Computed values

| Crystal | Space group | System | Functional | Remark | Surface energy per unit area [J m-2] |
|---|---|---|---|---|---|
| La3Ni3Sn4 | I-43d | (100) surface, no spin | r²SCAN | - | 0.94 |
| ScMgSe2 | P4/mmm | (110) surface | r²SCAN | - | 0.44 |
| ScY7Lu8O24 | P-3m1 | (11-22) surface | r²SCAN | - | 1.49 |
| HgTb5Se4 | I4/m | (310) surface | r²SCAN+rVV10 | - | 0.85 |
| PdBe26Se27 | F-43m | (110) surface | r²SCAN | - | 0.51 |
| AlInN2 | P3m1 | (10-10) surface | r²SCAN | - | 1.48 |
| Fe2Ni5Ga | P4/mmm | (001) surface | r²SCAN | - | 2.03 |
| Cu3TaSe3S | R3m | (11-20) surface | r²SCAN | - | 0.60 |
| Sn3CuK | I4mm | (102) surface | r²SCAN | - | 0.49 |
| orthorhombic TiBaO3 | - | (011) surface | r²SCAN+rVV10 | may be polar | 1.48 |
| MgB2O4 | P21/c | (010) surface | r²SCAN | - | 1.18 |
| IrBaAs | P213 | (110) surface | r²SCAN+rVV10 | - | 1.06 |
| Ti8Sr7BaO24 | Pm-3m | (310) surface | r²SCAN | may be polar | 1.43 |
| CuBC4N4 | P-43m | (111) surface | r²SCAN | may be polar | 0.39 |
| SnMg15Te8S8 | C2 | (100) surface | r²SCAN | - | 0.64 |
| CoTe | P63/mmc | (11-20) surface | r²SCAN+rVV10 | - | 1.05 |
| PdLa2BaO5 | P4/mbm | (111) surface | r²SCAN | may be polar | 1.31 |
| uzonite (As4S5) | - | (11-2) surface | r²SCAN+rVV10 | - | 0.18 |
| PdBaS2 | Cmcm | (010) surface | r²SCAN | - | 0.47 |
| Pd3Sr2As3 | Immm | (001) surface | r²SCAN | - | 0.88 |
| Al4W11 | P-1 | (-111) surface | r²SCAN | - | 2.96 |
| MoIn2O6 | P42/mnm | (211) surface | r²SCAN | - | 0.95 |
| Pt5Ca6 | C2/m | (20-1) surface | r²SCAN | - | 0.75 |
| Zn2Hg3Cu10Ge5S20 | C2 | (001) surface | r²SCAN | may be polar | 0.57 |